1. CuGeAsTe (space group Pmn2<sub>1</sub>, orthorhombic): r²SCAN density ρ 5.78 g/cc, decomposition energy (negative if stable) 16 meV atom⁻¹, E<sub>coh</sub> 3.31 eV per atom, DOS at E<sub>F</sub> 0.14 per eV per atom